Simulation summary

O vacancy near the o-Hf0.5Zr0.5O2(100)/a-SiO2 interface, 0.7 Å from interface 2 in a-SiO2, coordinated by 1 Hf and 1 Si by TASK (remark: one site in one model; shallow levels aren't counted; includes a wider rearrangement of the stack; probably a metastable form) => stable charge with the Fermi level at the VBM of orthorhombic Hf0.5Zr0.5O2 2 e